formula	system	theory	remark	initial-state O 1s binding-energy shift (relative to its element's mean in the defect-free film) [eV]	initial-state O 1s binding-energy shift (relative to the same atom without the defect) [eV]
a-InGaZnO<sub>4</sub> at a low density of 5.24 g/cm³	O atom (bonded to 3 In; 3.37 Å from the defect) at interstitial H (charge -1; as a hydroxyl; nearest metals In at 2.5 Å, In at 2.7 Å, Zn at 2.8 Å, In at 2.8 Å and In at 3.1 Å)	r²SCAN	not checked against measurements; a learned potential made the glass; metals trap two of the electrons, and in HSE06 such forms are almost never as stable as charge +1; includes a lasting rearrangement of the glass; without the cell's charged background, about 0.2 eV higher per unit of positive charge; with the core hole its sign may differ	-0.59	0.15